DFT results

| compound | case | method | remark | result |
|---|---|---|---|---|
| added V atom in a-Ir₄₅Ta₅₅ | atom relaxed after insertion at the largest voids, unweighted mean over sites | DFT (r2SCAN) | this method missed its lab check; a learned potential made the glass; single hops understate the barrier to diffusion | Em of the easiest single hop 1.31 eV |
| Ta atom inserted into amorphous Ru₇₀Ta₃₀ | atom relaxed after insertion at the largest voids, unweighted mean over sites | PBEsol on r2SCAN geometries | the same calculation in r2SCAN missed its lab check; a learned potential made the glass; other atoms move most in some hops; single hops understate the barrier to diffusion | Em of the easiest single hop 1.91 eV |
| an extra Na atom in amorphous Hf41Si11N48 | relaxed from the largest voids, mean over sites | RPBE on r2SCAN geometries | the same calculation in r2SCAN missed its lab check; a learned potential made the glass; other atoms move most in some hops; single hops understate the barrier to diffusion | Em of the easiest single hop 0.99 eV; solution energy at the transition state of the lowest-barrier hop (bulk Na reference) 1.74 eV |